1. hydrogenated amorphous silicon carbonitride (SiCN:H) with 39% H (modelled as Si36N22C28H54), reaction Si-H + CH3OH → Si-OCH3 + H2 of one molecule with one Si-H bond, at one 1.5 Å bond picked for a low transition state, with the attacked Si bonded to 2 H, 1 N and 1 C, and the leaving H to 1 Si: rev-vdW-DF2 on r2SCAN+rVV10 geometries (remark: not checked against measurements; the glass is a bond-switching model) energy of the pre-reaction complex relative to the gas-phase molecule and the bare glass -0.57 eV